r2SCAN meta-GGA predicts that Ru at the Ir(111)/TaN(0001) coincidence interface with N-terminated WC-type TaN (most favorable segregation site, 1 solute per 1.02 nm², supercell with 16:13 surface cells, rotation angle 13.9°, in-plane strains in TaN of 2.7% and 2.7%) (remark: an idealized interface, with no sites tried inside the TaN) has a shortest Ru–N interatomic distance involving the solute of 1.95 Å, a shortest Ru–Ir interatomic distance involving the solute of 2.57 Å, a Bader charge of the Ru solute of 0.62 e, a Hirshfeld magnetic moment of the Ru solute of 0.00 Bohr magnetons and a Voronoi cell volume of the Ru solute of 15.3 Å^3.